First-principles data

compound; symmetry; case; method; remark; result
Ni substituting for Si at the asymmetric 104° grain boundary (2 -3 5)/(-1 0 -1) in MnP-type NiSi; -; areal antisite concentration of 1.58 nm⁻², lowest-energy geometry obtained; PBEsol + Landauer transport; "the same calculation in r2SCAN missed its lab check on pure metals' clean boundaries; may depend on the cell's size; may not be converged"; "RA 1.87 fΩ m²; average reflection probability R for electrons incident from the (2 3̄ 5) grain 51.2 %; average reflection probability R for electrons incident from the (1̄ 0 1̄) grain 55.0 %; Landauer conductance divided by cross-sectional area 0.2847 ×10¹⁵ S/m²"
polar Pca2₁ HfO₂ containing In on 12.5% of cation sites together with compensating O-site vacancies on 3.12% of O sites; -; zero stress, one Hf₂₈In₄O₆₂ special quasirandom structure (SQS); r2SCAN+rVV10; not checked against measurements; "VRH bulk modulus 212 GPa; VRH shear modulus 101 GPa"
anatase TiO2; I41/amd; Si on Ti's site; hybrid DFT (HSE06); "the carriers may be the host's own; a charge may not be stable; the host's gap is unsure"; "ε(+4/+3) − Ev 0.37 eV; Ec − ε(+4/+3) 3.32 eV"
O interstitial near the amorphous SiO₂/amorphous InGaZnO₄ interface; -; 3.2 Å into the amorphous InGaZnO4 from interface 2, bonded to 2 In + 1 O at charge +1, bonded to 3 In + 1 Zn at charge -2; hybrid DFT (HSE06); "one site in one model; includes a wider rearrangement of the stack; this method missed its lab check"; "U_eff = E(q+1) + E(q−1) − 2E(q) at q = 0 1.57 eV; U_eff = E(q+1) + E(q−1) − 2E(q) at q = -1 -1.52 eV"